Calculated properties

Within optB86b-vdW on r2SCAN geometries, Cr solute in Si2Ta (space group P6222, #180) (element-rich limits at μ_i = μ_i(pure element) or where a vacancy formation energy reaches zero, other compounds neglected) (remark: not checked against measurements; this route is in doubt) is found to have an equilibrium interstitial diffusion activation energy Q in the Ta-rich limit, measured from its lowest-energy site of 3.57 eV and an equilibrium interstitial diffusion activation energy Q in the Si-rich limit, measured from its lowest-energy site of 4.91 eV.
Within DFT (r2SCAN), one impact of a neutral 50 eV Ar atom on AlN(0001) with 0.75 ML NH2 and 0.25 ML NH3 on top Al sites (incident along the normal, on a line that passes 0.88 Å from H 0.5 Å above the top and 0.77 Å from H 0.3 Å above the top, slab at 0 K, at the moment of the greatest force on the projectile) (remark: not checked against measurements; one trajectory, not a mean) is found to have an E_pot relative to the resting slab plus the isolated projectile of 13.66 eV.
Within r2SCAN on r2SCAN+rVV10 geometries, an F atom (bonded to S, and to Hf of the surface) of intact adsorbed SF6 on HfO2(001) (monoclinic, clean surface) (θ = 0.95 nm⁻²) (remark: the surface is metastable, as it has a lower form) is found to have a Bader effective charge of fluorine in the ground state of -0.70 e, a final-state Bader charge of F, including the core-hole charge of -0.01 e and a number of electrons gained by the adsorbate on core-hole formation from Bader analysis, which overestimates the charge transfer of 0.09.
Within DFT (PBEsol), Al0.75Sc0.25N in the NaCl (B1) structure containing 4.17% zinc and 4.17% zirconium on the metal sites (relaxed lattice parameters and positions (zero stress), one Al32Sc12Zr2Zn2N48 SQS, no configurational averaging) (remark: the same calculation in r2SCAN+rVV10 missed its lab check) is found to have an E − E_wz of 76.5 meV per formula unit.
An O atom (bonded to 3 Ga; 2.76 Å from the defect) at an O vacancy holding one H (charge -1; as H on metal; the missing O was bonded to 3 Ga; nearest metals Ga at 1.9 Å, Ga at 2.1 Å, Ga at 2.4 Å, Ga at 2.7 Å and Ga at 3.4 Å) in amorphous In-Ga-O with In:Ga = 1:2 was studied in DFT (r2SCAN) (remark: such values missed their lab check; a learned potential made the glass; it may ionize in a larger cell; metals trap two of the electrons, and in HSE06 such forms are almost never as stable as charge +1), where its C_Q(¹⁷O) equals 4.77 MHz and its electric field gradient asymmetry parameter equals 0.24.
An O atom (bonded to 1 In, 1 Ga and 2 Zn; 2.81 Å from the defect) at an O vacancy holding one H (charge -1; as H on metal; the missing O was bonded to 2 In and 1 Zn; nearest metals In at 1.8 Å, In at 1.9 Å, Zn at 2.2 Å, Ga at 3.3 Å and Zn at 3.5 Å) in a-InGaZnO4 model prepared by cooling at 3 K/ps was studied in HSE06 on r2SCAN geometries (remark: such values missed their lab check; a learned potential made the glass; it may ionize in a larger cell; metals trap two of the electrons, and in HSE06 such forms are almost never as stable as charge +1), where its C_Q(¹⁷O) equals 2.78 MHz.
Within DD-r2SCAN, a complex of a B atom occupying a Mg lattice site and a Ga atom occupying a Mg lattice site in rock salt MgO (minimum-energy configuration at every charge state) (remark: not checked against measurements) is found to have a lowest principal elastic dipole moment at charge 0 (positive sign: defect expands the lattice) of 3.7 eV, a middle principal value of the elastic dipole tensor P_ij at q = 0 (positive = expands the crystal) of 18.3 eV and a largest principal value of the elastic dipole tensor in charge state 0 (positive for lattice expansion) of 24.0 eV.
Within r2SCAN molecular dynamics, the recoil ejection of Hf from the surface of pristine (100) facet of HfN (one trajectory with 10.5 eV imparted along the outward normal to Hf lying 0.14 Å below the uppermost atom and held to the surface by 5 Hf-N bonds, 0.82 nm² surface cell at 0 K) is found to have a maximum force opposing ejection of the Hf atom of 5.72 eV/Å, a hafnium height increase Δh at peak force of 1.51 Å, a polar emission angle as the Hf comes clear of the surface of 0 degrees, an E_kin,∥(Hf) on clearing the surface of 0.00 eV, a kinetic energy of the substrate when Hf clears the surface of 0.77 eV and a largest slab-atom displacement at the moment the ejected Hf comes clear of 0.18 Å.
Chemical (antisite) disorder in AlRu (space group Pm-3m, #221) (S = 0.75 on a scale from 0 (random) to 1 (ordered), ferromagnetic start, no lattice vibrations, directional average) was studied in PBEsol + Kubo-Greenwood (remark: not checked against measurements), where its spin-up residual resistivity (spin parallel to the initial moments) equals 320 μΩ·cm and its spin-down residual resistivity (spin antiparallel to the initial moments) equals 330 μΩ·cm.
Within PBEsol on rescaled r2SCAN geometries, an unsupported 1.91-nm-thick nanosheet with (100) faces, made of OsSi (space group Pm-3m, #221) (13 atomic layers, Si-terminated on both sides, T = 300 K, transport along [010]) (remark: not checked against measurements; functionals differ widely on its moments) is found to have a conductance per unit width in the ballistic limit of 16.6 G₀/nm, a conductance per unit cross-section in the ballistic limit of 0.673 ×10¹⁵ S/m², a conductance per unit cross section relative to bulk in the ballistic limit of 1.51 and a conductivity ratio σ/σ_bulk assuming equal, constant relaxation times of 0.794.
Ba on C's site in C (space group Fd-3m) (charge +2, 2 unpaired electrons) was studied in HSE06 (partly with r2SCAN force constants) + T-matrix (remark: not checked against measurements; leaves out scattering by the defect's spin or reorientation; from a small supercell, whose images affect the defect strongly), where its lowest resonant phonon-scattering frequency, sharp or broad, from the scattering phase shifts equals 3.7 THz.
Within PBEsol on HSE06 geometries, a Si dangling bond (backed by two O and one Si) with added F (charge 0; 1.7 Å into the amorphous SiO2 from the interface; nearest its centre are F at 0.8 Å, Si at 0.8 Å and O at 2.0 Å) in a stack of SiO2 on (110)-oriented Si (remark: atoms' shifts narrowly missed their lab check; one small model of the interface) is found to have a defect-induced initial-state Si 2p core-level shift for one atom 0.8 Å from the defect center of 0.58 eV, a change in O 1s binding energy on introducing the defect (initial-state model, 2-atom average at 2.0 Å from the defect centre) of 0.12 eV, a defect-induced initial-state Si 2p core-level shift for one atom 2.6 Å from the defect center of 0.10 eV, a defect-induced O 1s XPS binding energy shift in the initial-state approximation for the one atom of the lower-valued of 2 types located 3.2 Å from the center of the defect of -0.13 eV, an initial-state O 1s BE shift due to the defect for the atom with the higher of 2 distinct values 3.2 Å from its center of -0.04 eV and a defect-induced initial-state O 1s core-level shift for one atom 3.5 Å from the defect center of 0.01 eV.
The reaction Sc* + 3 F* + 2 C2H6(g) → Sc vacancy + ScF(C2H5)2(g) + 2 HF(g) at a top Sc atom (originally bonded to 5 F) on 5-fold site on the ScF3(100) surface (1.62 nm^2 surface supercell) was studied in HSE06-D3(BJ)//r2SCAN+rVV10 (remark: r2SCAN+rVV10 missed its lab check on which materials etch; includes a rearrangement of the surface; the vacancy's form may be peculiar to r2SCAN+rVV10), where its net reaction energy per atom removed equals 10.93 eV.
Sn migration by the vacancy mechanism in VN (space group P-6m2) (on N's site, paired with a vacancy of N) was studied in RPBE on r2SCAN geometries (remark: the same calculation in r2SCAN missed its lab check; a structure wasn't relaxed in its final electronic state; an upper bound), where its Q at fixed vacancy concentration equals 2.71 eV.
a bilayer of GaSe-type Ga2SSe (S-Ga-Ga-Se from the bottom) on SnS2 midway between AbC AbbA and AbC BccB stacking (sites labeled bottom to top, uppercase for anions and lowercase for cations, strained to the same lattice parameter) was studied in rev-vdW-DF2 (remark: not checked against measurements), where its electrostatic potential offset between vacuum plateaus (top minus bottom) equals 317.8 mV.
C-doped GaAlAs2 (P-4m2, 3.12% of As sites substituted, 6.8×10²⁰ cm⁻³) (ordered alloy, neutral dopants in a periodic supercell, undoped r2SCAN lattice parameters, without SOC) was studied in TASK on r2SCAN geometries (remark: not checked against measurements), where its free-hole density normalized to the dopant density (p/N_dop) equals 1.
the formation of Ga(OH)2(NH2)(H2O) and GaF2Cl(H2O) from HCl and Ga(OH)2(NHGaF2(H2O))(H2O) in aqueous solution (undissociated solutes at 1 mol L⁻¹ in pure water, no explicit solvent molecules) was studied in LC-ωPBE-D3(BJ)/SMD//B3LYP-D4 (remark: checked against only a few measurements), where its ΔG of reaction (25 °C) equals -57.0 kJ/mol.
Within r2SCAN ΔSCF, an In atom (neighbours O at 2.10, 2.18, 2.23, 2.27 and 2.37 Å; H at 1.74 Å; nearest metal Zn at 3.14 Å; 1.74 Å from the defect) at interstitial H (charge -1; as H on metal; nearest metals In at 1.7 Å, In at 1.8 Å, In at 2.7 Å, Zn at 3.4 Å and Zn at 3.6 Å) in amorphous In-Zn oxide (In:Zn = 5:1) (remark: not checked against measurements; a learned potential made the glass; usually not the lowest form at this charge; without the cell's charged background, about 0.2 eV higher per unit of positive charge) is found to have a core-electron binding energy shift ΔCEBE of In 3d from the In mean in the defect-free film of 0.07 eV.
Y,Mo-codoped polar orthorhombic HfO2 (Pca2₁) with 12.5% Y and 6.25% Mo on the cation sites (zero external stress, single Hf26Y4Mo2O64 SQS cell, concerted ferroelectric switching via tetragonal geometry) was studied in DFT (r2SCAN) (remark: the same calculation in r2SCAN+rVV10 missed its lab check; probably an upper bound; real films switch at far lower fields), where its intrinsic E_c from the steepest slope of the path (forward) equals 11.0 MV/cm and its E_c (intrinsic, max. path slope, backward) equals 11.1 MV/cm.
Within PBE0-D3(BJ) on r2SCAN+rVV10 geometries, the reaction Ti-O + CH3OH → Ti-OCH3 + H-O of one molecule with one Ti-O bond in TiO2 (amorphous) (lowest value found among bonds of this type) (remark: the same calculation in r2SCAN+rVV10 missed its lab check on reaction energies; a learned potential made the glass; the search is unsure in glasses with a metal; the attacked bond doesn't fully break; includes a lasting rearrangement of the glass) is found to have an E(product) − E(empty glass) − E(free molecule) of -0.12 eV.
Within DD-r2SCAN, a Ge atom occupying a Hf lattice site in HfO4Zr (space group Pc, #7) (total spin moment of 0 μB in the 0 charge state and 1 μB in the -1 charge state) (remark: one charge is never the lowest (negative U); such values missed their lab check) is found to have a vertical photoionisation energy for electron release from charge state -1 of 3.75 eV.
Within G0W0@ωB97X-D3(BJ)//ωB97X-D3(BJ), gaseous TaOBr2 (name: dibromooxotantalum) (remark: not checked against measurements) is found to have a binding energy of occupied level 1, counted from the highest, with levels of like energy grouped of 9.0 eV, a binding energy of occupied level 2, counted from the highest, with levels of like energy grouped of 11.3 eV, a binding energy of occupied level 3, counted from the highest, with levels of like energy grouped of 11.6 eV, a binding energy of occupied level 4, counted from the highest, with levels of like energy grouped of 11.7 eV, a binding energy of occupied level 5, counted from the highest, with levels of like energy grouped of 11.9 eV and a binding energy of occupied level 6, counted from the highest, with levels of like energy grouped of 12.0 eV.
Within PBEsol at r2SCAN's lattice, a complex of a Sc atom occupying a Si lattice site and a Si antisite on the C site in 4H-CSi (4H polytype, charge +3, Cs symmetry, local vibrational mode: the 3rd highest of 3, mostly of atoms other than the defect's Si, in a phonon gap) (remark: its lab check passed, but had no case like this) is found to have a harmonic vibrational frequency of 634 cm^-1.
The reaction Al-O + HCl → Al-Cl + H-O of one molecule with one Al-O bond in amorphous LaAlO3 (at one 1.74 Å bond picked for a low transition state and for a low product, with the attacked Al bonded to 4 O, and the leaving O to 2 Al and 1 La at angles of 121° and 143° to the bond, in the product) was studied in r2SCAN+rVV10 (remark: a learned potential made the glass; other bonds change too; the molecule splits at another bond first; the attacked bond doesn't fully break), where its Al–O distance (attacked atom to leaving atom) equals 1.80 Å, its distance between the attacked Al and the Cl of the molecule equals 2.78 Å, its d(Cl_molecule–H_transferred) equals 2.87 Å and its internuclear distance r from the migrating H to the leaving-group O equals 1.07 Å.
Within RPBE//r2SCAN+rVV10, the reaction CH3* + H* → CH4(g) (recombinative desorption) at two bonded surface atoms (In-CH3 and N-H) on otherwise bare GaN(10-10) (periodic surface cell, 1.32 nm²) (remark: r2SCAN+rVV10 missed its lab check on barriers) is found to have an activation barrier of 2.61 eV and an E_b,rev referenced to the adsorbed products of 1.12 eV.
Within transition-state theory on HSE06-D3(BJ)//r2SCAN+rVV10 with a ωB97M-V cluster correction, the reaction O-H* + Si2Cl6 → O-Si(SiCl3)Cl2* + HCl (first ligand exchange; SiCl3 = trichlorosilyl) on dried amorphous SiO2, with strained, exposed Si and 1.4 free OH per nm² (1.45 nm² cell) (remark: r2SCAN+rVV10 missed its lab check on barriers; one patch of a glass that a learned potential made) is found to have a log10 reaction rate (s⁻¹ per free site, from the gas, 1 Torr, 100 °C) of -1.8, a log10 reaction rate (s⁻¹ per free site, from the gas, 1 Torr, 200 °C) of -1.7, a log10 reaction rate (s⁻¹ per free site, from the gas, 1 Torr, 300 °C) of -1.6 and a log10 reaction rate (s⁻¹ per free site, from the gas, 1 Torr, 400 °C) of -1.5.
the gas-phase protolysis ScCp2Cl + HCOOH → Sc(HCOO)Cp2 + HCl was studied in ωB97X-D3(BJ), where its reaction entropy ΔS_r (298 K, 1 bar) equals -42.6 J/(mol K) and its ΔZPE of reaction equals -10.7 kJ/mol.
Within PBEsol on r2SCAN geometries, an interstitial Ag solute atom in organically modified silicate glass (SiCOH) with two methyl groups to every three Si (total cell charge 0, mean over cells of the lowest-energy site) (remark: not checked against measurements; the glass is a bond-switching model) is found to have a solution energy relative to bulk Ag of 2.89 eV and an E_sol (ref. free Ag atom) of -0.20 eV.
Within r2SCAN+rVV10 on rescaled r2SCAN geometries, an interstitial B atom in MoP (space group P-6m2, #187) (most favorable B site, 3 P + 6 Mo coordination, μ_B = μ(α-rhombohedral B)) (remark: not checked against measurements) is found to have a solution energy E_sol excluding zero-point energy of 2.45 eV.
Within rev-vdW-DF2, the reaction Ti(N(CH3)2)2Cl2* → Ti(N(CH3)2)2Cl* + Cl* on Al-terminated Al3Ti(110) precovered with 17.1 Al per nm² (cell cross-section 1.4 nm^2) is found to have a d(Ti–Cl) at the transition state for the bond being cleaved of 3.23 Å, a rigid-slab imaginary frequency at the first-order saddle point, given as a positive number of 61 cm^-1, a q_ads(TS), net Bader charge of -0.54 e and a ZPE difference between transition state and initial state of -0.02 eV.
Al on Ge's site next to Y on Ge's site in α-quartz GeO2 (space group P3121) (charge 0, atom: Al with 4 O at 1.70 to 1.87 Å, part of the defect) was studied in HSE06 ΔSCF on r2SCAN geometries (remark: such values missed their lab check, which had only other elements), where its Al 2p XPS chemical shift vs. Al on the Ge site (q = -1) equals 1.66 eV.
Within transition-state theory with Eckart tunneling on ωB97M-V//ωB97X-D3(BJ), the gas-phase formation of TaBrF4 and BBr2F from TaF5 and BBr3 via ligand exchange (remark: not checked against measurements; part of the path wasn't followed, so the barrier may be higher; overstated, as the saddle lies below the reactants) is found to have a log10 rate constant (cm3 molecule-1 s-1, 100 °C, high-P limit) of -13.4, a log10 rate constant (cm3 molecule-1 s-1, 200 °C, high-P limit) of -13.7, a log10 rate constant (cm3 molecule-1 s-1, 300 °C, high-P limit) of -13.9 and a log10 rate constant (cm3 molecule-1 s-1, 400 °C, high-P limit) of -14.0.